Simulation summary

ordered InAs$_{0.5}$P$_{0.5}$ (P4/mmm) was studied in GGA-PBEsol, where its theoretical band gap equals 0.0 eV.